DFT results

- YGe5 (Cmmm): r2SCAN computed band gap 0.0 eV
- AlSiO2N (Pca2_1): HSE06 computed band gap 4.6 eV
- Ga6Ba5O14 (Cmc2_1): HSE06 computed band gap 4.6 eV
- orthorhombic PZO: HSE06 computed band gap 3.9 eV
- wurtzite BP (P63mc): GW (G0W0 from r2SCAN) computed band gap 1.9 eV; vs observed: BP (zinc blende, F-43m): band gap 2.0 eV
- InGaTe5 (I-4): HSE06 computed band gap 1.5 eV
- Cs2AgSbTe4 (Fddd): r2SCAN+rVV10 computed band gap 0.1 eV
- SnGeS2 (P21/c): HSE06 computed band gap 1.5 eV
- (PH4)Cl·3HF (R3): evGW0 computed band gap 9.7 eV
- BiAl2InSb2 (P3m1): r2SCAN+rVV10 computed band gap 0.6 eV
- Yb3BaO4 (R-3m): HSE06 computed band gap 0.0 eV
- BaS8 (P2/c): r2SCAN computed band gap 2.1 eV
- antimony telluroiodide (Pnma): r2SCAN+D4 computed band gap 1.2 eV; vs observed: SbTeI (phase not stated): optical gap 1.25 eV (along c, light polarised E parallel to c)
- CrAlLa3S7 (P6_3): HSE06 computed band gap 1.7 eV
- CaHf(BO3)2 (R-3): G0W0 with spin-orbit coupling computed band gap 8.3 eV
- LaAlN2 (P21/c): HSE06 computed band gap 3.6 eV